ZrS2Cl2 (C2/m)
functional: r2SCAN+rVV10
hole effective mass at 2° from [101]: 0.89 mₑ
hole effective mass along [10−1]: 6.9 mₑ
b-axis hole mass mh,b: 48 mₑ

MgAu3Zn3 (R-3)
functional: r2SCAN
B0: 103 GPa

V13Mo3 (Amm2)
functional: r2SCAN
V 3d electron count per atom (filled states): 4.0
occupied V 3d band center relative to the Fermi level: -1.38 eV
Mo 4d electron count per atom (filled states): 5.5
occupied Mo 4d band center relative to the Fermi level: -2.28 eV

K3CaZn2F9 (P-3m1)
functional: r2SCAN
minimum Zn–F interatomic distance: 2.00 Å
minimum Ca–F interatomic distance: 2.20 Å
minimum K–F interatomic distance: 2.87 Å

LaRh4Ir2 (I4/mmm)
functional: r2SCAN
average QTAIM charge of La: 1.52 e
average QTAIM charge of Rh: -0.21 e
average QTAIM charge of Ir: -0.35 e

BaBi(PO4)2 (P-3)
functional: r2SCAN
average QTAIM charge of Ba: 1.72 e
average QTAIM charge of Bi: 2.34 e
average QTAIM charge of P: 3.86 e
average QTAIM charge of O: -1.47 e

C13H9CdNO4 (C2/c)
functional: r2SCAN+rVV10
E(VB) − E(VB−1): 0.00 eV

Ba2Zn3In2 (C2/m)
functional: r2SCAN
bare intraband plasma frequency ħω_p: 2.97 eV
smallest principal value of unscreened ħω_p: 1.91 eV
lowest-energy plasmon: 9.56 eV
−ε1/ε2 at 633 nm: 0.00
solar absorptance of an opaque sample: 45 %
daylight transmission at 10 nm thickness: 34 %

PdCu2Au6 (C2/m)
functional: r2SCAN
average interband ε₂ between 800 and 2500 nm: 18

SrMn(SO4)2 (R-3)
functional: r2SCAN+U
spontaneous magnetization: 0.40 T

shandite Co3InSnS2
functional: r2SCAN
shear modulus G: 72.0 GPa
E-modulus: 178 GPa
ν: 0.24
ρ_calc: 7.32 g/cc
bulk modulus: 113 GPa
universal elastic anisotropy index: 0.23

NiAu3Bi8 (R-3)
functional: r2SCAN+rVV10
mean Bader atomic volume of nickel: 15.2 Å3
mean Bader atomic volume of gold: 25.1 Å3
mean Bader atomic volume of bismuth: 28.4 Å3

RaLa2PtO5 (P4/mbm)
functional: r2SCAN
calculated minimum direct band gap with spin-orbit coupling: 2.86 eV

ScRhPdBi (F-43m)
functional: r2SCAN
minimum Rh–Bi interatomic distance: 2.87 Å
minimum Sc–Pd interatomic distance: 2.87 Å
minimum Sc–Rh interatomic distance: 2.87 Å

Eu2SnS4 (Pbam)
functional: r2SCAN+rVV10
average QTAIM charge of Eu: 1.58 e
average QTAIM charge of Sn: 1.53 e
average QTAIM charge of S: -1.17 e

HfTi4Zn (P4/mmm)
functional: r2SCAN
B0: 114 GPa